formula & space group & theory & result \\
\hline
CsCoTaTe4 & I-4 & DFT (r2SCAN) & maximum atomic magnetic moment μ$_{max}$ 2.25 Bohr magnetons; magnetization 0.00 T; min(E$_{non}$-FM) − E$_{FM}$ -23 meV per magnetic atom \\
B$_{4}$CrReW$_{2}$ & Pmm2 & DFT (r2SCAN) & cell volume per atom 9.9 Å^3/atom \\
CsPt$_{3}$Tl & P-3m1 & DFT (r2SCAN) & theoretical density 8.42 g/cm^3; cohesive energy (E$_{coh}$) 3.98 eV per atom; DOS at the Fermi level 0.91 per eV per atom \\
AcCuMgS3 & Cmcm & HSEsol & ΔE$_{f}$ -1.67 eV per atom \\
BiPdSr & Pnma & DFT (r2SCAN) & theoretical density 8.43 g/cm^3; cohesive energy (E$_{coh}$) 3.55 eV per atom; DOS at the Fermi level 0.57 per eV per atom \\
As$_{4}$Ba$_{2}$Mn$_{3}$ & Cmmm & DFT (r2SCAN) & maximum atomic magnetic moment μ$_{max}$ 3.97 Bohr magnetons; magnetization 0.00 T; min(E$_{non}$-FM) − E$_{FM}$ -433 meV per magnetic atom \\
Al$_{2}$B$_{3}$Mn$_{3}$O$_{12}$ & Ia-3d & r2SCAN+U & ΔE$_{f}$ -2.49 eV per atom \\
Tl2BaTa2O7 & I4/mmm & r2SCAN+rVV10 & theoretical density 9.28 g/cm^3; signed distance to the hull of all other phases (positive above) -8 meV per atom; cohesive energy (E$_{coh}$) 6.32 eV per atom \\